{"compound": "3C-SiC", "system": "titanium interstitial migration, +4 charge state", "method": "RPA+ on r2SCAN's orbitals", "remark": "this method missed its lab check", "ΔEm for three-dimensional migration [eV]": 3.63}
{"compound": "rhombohedral YOF", "system": "lithium interstitial migration, +1 charge state", "method": "r²SCAN", "remark": "The lowest form's or the saddle's largest moves, in the smaller cell and then in HSE06, add up to over 0.8 Å, so HSE06's value is less sure; this method missed its lab check", "ΔEm for migration in the (0 0 1) plane [eV]": 1.99}
{"compound": "zinc-blende GaAs", "system": "diffusion of the Y_Ga-V_Ga complex, -3 charge state", "method": "RPA+ on HSE06's orbitals", "remark": "this method missed its lab check", "ΔEm for three-dimensional migration [eV]": 2.35}
{"compound": "ZrSiO4", "space_group": "I41/amd", "system": "Ru migration by the interstitial mechanism, zircon-type, charge +1, unpaired electrons: 1", "method": "HSE06", "remark": "If the spin changes on the way, to 3 unpaired electrons, the barrier in r2SCAN could be as low as 1.00 eV; If the spin changes on the way, to 3 unpaired electrons, the barrier in HSE06 could be as low as 1.02 eV", "energy barrier for migration in at least the [0 0 1] direction [eV]": 1.36}
{"compound": "HfZrO4", "space_group": "Pc", "system": "N migration by the interstitial mechanism, ordered ferroelectric, charge -3", "method": "r²SCAN", "migration energy barrier along the [1 0 0] direction [eV]": 1.26, "activation barrier for migration along the (0 1 0) plane (upper bound) [eV]": 1.32, "upper bound on the 3D migration barrier [eV]": 2.05}
{"compound": "bixbyite In2O3", "system": "bromine interstitial migration, -1 charge state", "method": "HSE06", "remark": "In r2SCAN a form with the displaced host atom further from the guest, or the host further rearranged, lies up to 0.3 eV below the lowest compact form; this method missed its lab check", "ΔEm for three-dimensional migration [eV]": 1.89}
{"compound": "Sr3SmRhO6", "space_group": "R-3c, rhombohedral", "system": "strontium vacancy diffusion, ion charge: 2, path: the easiest", "method": "HSE06 on a learned potential's paths", "migration energy ΔEm [eV]": 1.58}
{"compound": "Si", "system": "Ge migration by the interstitial mechanism, diamond-cubic, charge +2", "method": "RPA+ on HSE06's orbitals", "remark": "In r2SCAN, at the highest saddle, a mostly empty level lies below the host's valence edge, so the defect may not quite hold this charge there; In earlier runs, with structures that HSE06 relaxed itself, its barrier was 1.39 eV, so r2SCAN's may not suit this or the later methods; The program warned of gap_may_close", "ΔEm for three-dimensional migration [eV]": 1.41}
{"compound": "orthorhombic Si2N2O", "system": "helium interstitial migration, neutral", "method": "r²SCAN", "migration energy barrier along the [0 0 1] direction [eV]": 0.23, "activation barrier for migration along the (1 0 0) plane (upper bound) [eV]": 2.15}
{"compound": "AlAs", "system": "Ni migration by the interstitial mechanism, zinc-blende, charge 0", "method": "HSE06", "ΔEm for three-dimensional migration [eV]": 0.48}
{"compound": "zinc-blende BN", "system": "tantalum interstitial migration, +2 charge state, unpaired electrons: 1", "method": "HSE06", "remark": "this method missed its lab check", "ΔEm for three-dimensional migration [eV]": 2.32}
{"compound": "zinc-blende BAs", "system": "phosphorus interstitial migration, -1 charge state", "method": "HSE06", "remark": "this method missed its lab check", "ΔEm for three-dimensional migration [eV]": 1.72}
{"compound": "corundum Al2O3", "system": "tin interstitial migration, neutral", "method": "r²SCAN", "remark": "In r2SCAN a form with the displaced host atom further from the guest, or the host further rearranged, lies up to 0.4 eV below the lowest compact form; this method missed its lab check", "ΔEm for three-dimensional migration [eV]": 2.19}
{"compound": "monoclinic HfO2", "system": "titanium interstitial migration, +4 charge state", "method": "HSE06", "migration energy barrier along the [1 0 1] direction [eV]": 2.32}
{"compound": "β-Ga2O3", "system": "diffusion of the Zn_Ga-V_Ga complex, -4 charge state", "method": "HSE06", "remark": "The guest and the vacancy have formal charges of one sign, so they may repel, and be kept together only by the definition", "migration energy barrier along the [0 0 1] direction [eV]": 2.14, "max. ETS over solute jumps [eV]": 1.19}
{"compound": "ordered zinc-blende InGaAs2", "system": "bromine interstitial migration, +1 charge state", "method": "RPA+ on r2SCAN's orbitals", "remark": "not checked against measurements", "ΔEm for migration in the (0 0 1) plane [eV]": 1.21}
{"compound": "ZnS", "system": "Ni migration by the interstitial mechanism, zinc-blende, charge 0", "method": "HSE06", "remark": "this method missed its lab check", "ΔEm for three-dimensional migration [eV]": 0.72}
{"compound": "Ga4SbAs3", "space_group": "P-43m, cubic", "system": "arsenic interstitial migration, path: the easiest", "method": "r2SCAN+rVV10 on a learned potential's paths", "migration energy ΔEm [eV]": 0.62}
{"compound": "GeO2", "space_group": "P3121", "system": "Fe migration by the interstitial mechanism, α-quartz, charge +2, unpaired electrons: 4", "method": "r²SCAN", "migration energy barrier along the [0 0 1] direction [eV]": 0.11, "upper bound on the 3D migration barrier [eV]": 1.37}
{"compound": "zinc-blende ZnTe", "system": "copper interstitial migration, +1 charge state", "method": "r²SCAN", "remark": "this method missed its lab check", "ΔEm for three-dimensional migration [eV]": 0.27}